{"formula": "Si: silicon with 3 C, 1 O and 1 H added, in charge state −1, structure 78bf70", "xc": "DFT-r2SCAN", "energy from the start [eV]": -3.46}
{"formula": "MoS2: monolayer MoS2 with 3 O and 1 Si added, structure 586f2e", "xc": "PBEsol", "energy from the start [eV]": -0.29}